NH2/fluorinated w-ZnO(10-10) (11.9 F nm⁻²) (coverage 0.75 × 10¹⁴ cm⁻², molecular state) was studied in r2SCAN+rVV10 (remark: the gap nearly closes, so it's sensitive to the cell and method; the surface is metastable, as it has a lower form; a bond of the surface opens), where its length of the shortest adsorbate-to-surface N-Zn bond equals 1.98 Å and its largest Δr(N–H) upon adsorption equals -0.007 Å.